| Crystal | Space group | Theory | Remark | Result |
|---|---|---|---|---|
| R-3m GeSb2Te4(0001) on R-3m CdCN2(01-12) | - | r2SCAN+rVV10 | - | work of separation 0.395 J/m2; shortest interatomic distance across the interface 3.18 Å; interfacial dipole energy -0.252 eV |
| Ti2AlC(0001) (P63/mmc) grown on LiC(101) (Immm), coincidence cell 2 | - | r2SCAN+rVV10 | this method failed a lab check: work of separation | work of separation 2.60 J/m2 |
| La2SiO5(100) (P21/c) grown on OsP2(010) (Pnnm) | - | r2SCAN+rVV10 with HSE06 band edges | - | valence band lineup (La2SiO5 measured from OsP2) -2.54 eV; conduction band lineup (La2SiO5 measured from OsP2) 2.33 eV |
| LiH(100) (Fm-3m) grown on TiO2(100) (P42/mnm) | - | r2SCAN+rVV10 | - | work of separation 0.908 J/m2; shortest interatomic distance across the interface 1.79 Å; interfacial dipole energy -1.71 eV |
| WS2/ZrSSe heterobilayer | - | r2SCAN+rVV10 with HSE06 band edges | - | conduction band lineup (WS2 measured from ZrSSe) 1.11 eV |
| Al(100) (Fm-3m) grown on LaOF(001) (P4/nmm), coincidence cell 3 | - | r2SCAN+rVV10 | this method failed a lab check: work of separation | work of separation 0.910 J/m2 |
| WSe2(0001) (P63/mmc) grown on GeTe(111) (Fm-3m) | - | r2SCAN+rVV10 with HSE06 band edges | - | valence band lineup (WSe2 measured from GeTe) -0.633 eV; conduction band lineup (WSe2 measured from GeTe) 0.501 eV |
| Li2HfF6 | P-31m | r2SCAN | - | density 5.21 g/cm^3; E_compound − E_competing phases -15 meV/atom; crystal binding energy relative to isolated atoms 5.36 eV per atom |
| Ta(100) (Im-3m)/AgLaOS(001) (P4/nmm) | - | r2SCAN+rVV10 with HSE06 band edges | this method failed a lab check: a barrier's change between two metals on one substrate | barrier height Φ_Bn -0.0700 eV; barrier height Φ_Bp 2.46 eV |
| Sr2Sn(001) (Pnma) grown on BaSrTi2O6(110) (I4mm) [perovskite (100)] | - | r2SCAN+rVV10 | - | work of separation 1.50 J/m2; shortest interatomic distance across the interface 2.45 Å; interfacial dipole energy -1.38 eV |
| HfSi/CdTe(110) | - | r2SCAN with HSE06 band edges | this method failed a lab check: a barrier's change between two contacts on one III–V crystal; this method failed a lab check: a barrier's change between two nitrides or other such compounds on Si or Ge | barrier height Φ_Bn 0.275 eV; barrier height Φ_Bp 0.968 eV |
| ZrO2/AlW interface | - | r2SCAN with HSE06 band edges | a learned potential made the glass; doubtful | barrier height Φ_Bp 4.28 eV |
| BaSnF6(01-12) (R-3) grown on Si(100) (Fd-3m), coincidence cell 3 | - | r2SCAN+rVV10 | - | work of separation 0.611 J/m2; shortest interatomic distance across the interface 1.80 Å; interfacial dipole energy -1.03 eV |
| GdAlO3(100) (Pnma) grown on AlInAs2(100) (P-4m2) [zincblende (110)] | - | r2SCAN+rVV10 with HSE06 band edges | 4f levels left out | valence band lineup (GdAlO3 measured from AlInAs2) -2.86 eV; conduction band lineup (GdAlO3 measured from AlInAs2) 2.58 eV |
| Ti2O(01-11) (P-3m1)/MgAs4(100) (P41212), coincidence cell 2 | - | r2SCAN+rVV10 with HSE06 band edges | this method failed a lab check: a barrier's change between two metals on one substrate | barrier height Φ_Bn 0.834 eV; barrier height Φ_Bp 0.568 eV |
| Ga7Te10(01-12) (R32) grown on BaMgF4(010) (Cmc21) | - | r2SCAN+rVV10 with HSE06 band edges | - | valence band lineup (Ga7Te10 measured from BaMgF4) 5.60 eV; conduction band lineup (Ga7Te10 measured from BaMgF4) -2.37 eV |
| TiRu(100) (Pm-3m) grown on CaGa2As2(11-20) (R-3m) | - | r2SCAN+rVV10 | - | shortest interatomic distance across the interface 2.45 Å; interfacial dipole energy 0.104 eV |
| LiH(100) (Fm-3m) grown on Bi2In4S9(100) (P21/m) | - | r2SCAN+rVV10 with HSE06 band edges | - | valence band lineup (LiH measured from Bi2In4S9) 1.83 eV; conduction band lineup (LiH measured from Bi2In4S9) 3.49 eV |
| R-3m BaNiF6(11-20) on I4/mcm CsN3(110) | - | r2SCAN+rVV10 with HSE06 band edges | - | valence band lineup (BaNiF6 measured from CsN3) -3.08 eV; conduction band lineup (BaNiF6 measured from CsN3) -4.50 eV |
| Pt(001)/SrHfO3(001) interface | - | r2SCAN+rVV10 | - | vertical distance across the interface 1.95 Å |
| SrNb2O6(011) (P21/c) grown on ZrS2(0001) (P-3m1) | - | r2SCAN+rVV10 | - | work of separation 0.342 J/m2; shortest interatomic distance across the interface 2.94 Å; interfacial dipole energy -0.426 eV |
| Bi(0001) (R-3m) grown on ZnSb(001) (Pbca) | - | r2SCAN+rVV10 | - | shortest interatomic distance across the interface 2.86 Å; interfacial dipole energy -0.254 eV |
| HfRu(110) (Pm-3m) grown on Pm(0001) (P63/mmc) | - | r2SCAN+rVV10 | - | work of separation 3.09 J/m2; shortest interatomic distance across the interface 2.73 Å; contact potential difference 1.15 eV |
| SrZnO2(001) (Pnma) grown on La2O3(0001) (P-3m1) | - | r2SCAN+rVV10 | - | work of separation 1.60 J/m2; shortest interatomic distance across the interface 2.34 Å; interfacial dipole energy 0.0184 eV |
| SrSi6N8(010) (Imm2) grown on Al2O3(01-12) (R-3c), coincidence cell 2 | - | r2SCAN+rVV10 | - | work of separation 2.09 J/m2; shortest interatomic distance across the interface 1.66 Å; interfacial dipole energy 1.53 eV |
| HfO2/CrY interface | - | r2SCAN | a learned potential made the glass; this method failed a lab check: effective work function on HfO₂ | effective work function 3.28 eV |
| Ga(001) (Cmce) grown on AlGaAs2(100) (P-4m2) [zincblende (110)] | - | r2SCAN+rVV10 | this method failed a lab check: work of separation | work of separation 0.860 J/m2 |
| Ba4As2O(001) (I4/mmm) grown on Ge4As2Te7(0001) (R-3m) | - | r2SCAN+rVV10 | - | work of separation 0.485 J/m2; shortest interatomic distance across the interface 3.53 Å; interfacial dipole energy -0.743 eV |
| F-43m ZnSe(110) on R-3m Bi2Te3(0001) | - | r2SCAN+rVV10 with HSE06 band edges | - | valence band lineup (ZnSe measured from Bi2Te3) -0.664 eV; conduction band lineup (ZnSe measured from Bi2Te3) 1.42 eV |
| Pnnm CuSe2(010) on I4/mmm RbAgO(101) | - | r2SCAN+rVV10 with HSE06 band edges | this method failed a lab check: a barrier's change between two metals on one substrate | barrier height Φ_Bn 2.05 eV; barrier height Φ_Bp 0.829 eV |
| F-43m InSb(110) on Pbam Bi2Al4O9(010) | - | r2SCAN+rVV10 with HSE06 band edges | - | valence band lineup (InSb measured from Bi2Al4O9) 2.44 eV; conduction band lineup (InSb measured from Bi2Al4O9) -1.34 eV |
| Sr(0001) (P63/mmc) grown on AlGa3N4(010) (Cm) [wurtzite (11-20)] | - | r2SCAN+rVV10 | this method failed a lab check: work of separation | work of separation 1.75 J/m2 |